First-principles data

According to r2SCAN meta-GGA, UPt4Au in F-43m, cubic has a computed band gap of 0.00 eV. Experimentally, it has a band gap of 0 eV (a metal, no gap).

At the r2SCAN meta-GGA level, Y3RhIr2 in Cmmm, orthorhombic shows a sizes of spin moments (with spin-orbit coupling, Ir) of 0.17 μB.

At the r2SCAN meta-GGA level, V3Mn2Rh in P4/mmm, tetragonal shows a log moment slope with log volume of 1.95 and a hydrostatic bulk modulus of 114 GPa.

At the r2SCAN meta-GGA level, Y3SbO3 in C2/m shows an elastic constant (C46) of 1.8 GPa.

At the r2SCAN meta-GGA level, CsH3P2O7·H2O in P-1, triclinic shows an elastic constant (C44) of 12.0 GPa, an elastic constant (C55) of 6.5 GPa, an elastic constant (C66) of 7.8 GPa, an elastic constant (C14) of -2.1 GPa, an elastic constant (C15) of -2.4 GPa and an elastic constant (C16) of 3.7 GPa.

According to r2SCAN meta-GGA, SrRhPdSnSb in P4/nmm, tetragonal has a states at the Fermi level per eV per atom of its element (Sb 5p) of 0.39.

According to r²SCAN+U, NdCrTeO6 in P-31c, trigonal has a Curie Weiss temperature without 4f moments of -28 K.

At the r2SCAN meta-GGA level, Rb5KAu6 in Immm, orthorhombic shows a mean Bader charge (Rb) of 0.78 e, a mean Bader charge (K) of 0.79 e and a mean Bader charge (Au) of -0.78 e.

According to r2SCAN meta-GGA, FrBa2Nb3O10 in P4/mmm, tetragonal has a mean Bader basin volume (Fr) of 37.6 Å³, a mean Bader basin volume (Ba) of 20.9 Å³, a mean Bader basin volume (Nb) of 9.5 Å³ and a mean Bader basin volume (O) of 14.4 Å³.

At the r2SCAN meta-GGA level, Ti2Ni3Si in P63/mmc shows a computed band gap of 0.00 eV.

According to r2SCAN meta-GGA, KAgCrO4 in P2_1/m, monoclinic has a mean Bader charge (K) of 0.89 e, a mean Bader charge (Ag) of 0.75 e, a mean Bader charge (Cr) of 2.16 e and a mean Bader charge (O) of -0.95 e.

According to r2SCAN meta-GGA, YbRhCu in Imma has a sizes of spin moments (with spin-orbit coupling, Yb) of 0.20 μB.